r²SCAN predicts that La at the Σ9 symmetric tilt boundary with GB plane (221) and tilt axis [1-10] in bcc Mo (site of lowest segregation energy, one solute atom per 0.89 nm²) has a distance from the La solute to the nearest Mo atom of 2.91 Å, a La solute charge from Bader analysis of 0.97 e and a Voronoi volume V_V of solute La of 21.2 Å³.